DFT results

crystal & system & method & remark & quadrupole coupling C_Q of ¹⁷O [MHz] & field-gradient asymmetry η \\
\hline
In-Ga-O in the amorphous phase (In:Ga at. ratio 1:5) & O atom (bonded to 1 In and 2 Ga at 1.83 to 2.12 Å), defect-free quenched configuration #1 & r²SCAN & such values missed their lab check; a learned potential made the glass & 5.46 & 0.44 \\
In-Zn-O in the amorphous phase (In:Zn at. ratio 1:1) & O atom (bonded to 1 In and 3 Zn; 3.33 Å from the defect) at an O vacancy (charge 0; the missing O was bonded to 3 In and 1 Zn; nearest metals Zn at 1.8 Å, In at 2.0 Å, In at 2.5 Å, In at 2.7 Å and Zn at 2.8 Å) & r²SCAN & such values missed their lab check; a learned potential made the glass; the sign means little, as η is near 1 & -1.55 & 0.99 \\